DFT results

We ran DFT (r2SCAN) on KAlICl3 (space group No. 19) and found that its ion-clamped dielectric constant (r²SCAN) is 2.57.
When CuNbI6 (space group No. 1) is calculated with DFT (r2SCAN), the ion-clamped dielectric constant (r²SCAN) is 11.93.
We ran DFT (r2SCAN) on cubic sodium tetraselenophosphate and found that its ion-clamped dielectric constant (r²SCAN) is 4.70.
We ran DFT (r2SCAN) on Te2SO7 (space group No. 31) and found that its ion-clamped dielectric constant (r²SCAN) is 3.80.
We ran DFT (r2SCAN) on LuAuO2 (space group No. 194) and found that its ion-clamped dielectric constant (r²SCAN) is 5.51.
We ran DFT (r2SCAN) on β-platinum(IV) oxide (space group No. 58) and found that its ion-clamped dielectric constant (r²SCAN) is 12.94.
When sodium lanthanum oxide (space group No. 141) is calculated with DFT (r2SCAN), the ion-clamped dielectric constant (r²SCAN) is 3.64.
We ran DFT (r2SCAN) on K2Li3InTe4 (space group No. 134) and found that its ion-clamped dielectric constant (r²SCAN) is 5.02.
When Rb2Lu3AuO6 (space group No. 166) is calculated with DFT (r2SCAN), the ion-clamped dielectric constant (r²SCAN) is 4.10.
When Na4BiAlO6 (space group No. 5) is calculated with DFT (r2SCAN), the ion-clamped dielectric constant (r²SCAN) is 3.49.
When KSbO2 (space group C2/c) is calculated with DFT (r2SCAN), the ion-clamped dielectric constant (r²SCAN) is 3.54.
We ran DFT (r2SCAN) on YBiTe3 (space group No. 156) and found that its ion-clamped dielectric constant (r²SCAN) is 12.68.
We ran DFT (r2SCAN) on strontium metatantalate (space group No. 55) and found that its ion-clamped dielectric constant (r²SCAN) is 4.37.
When cadmium phosphorus triselenide (space group No. 148) is calculated with DFT (r2SCAN), the ion-clamped dielectric constant (r²SCAN) is 6.50.
We ran DFT (r2SCAN) on ZnHfTeO6 (space group No. 149) and found that its ion-clamped dielectric constant (r²SCAN) is 4.20.
We ran DFT (r2SCAN) on RaBa2Cl6 (space group P-3m1) and found that its ion-clamped dielectric constant (r²SCAN) is 2.79.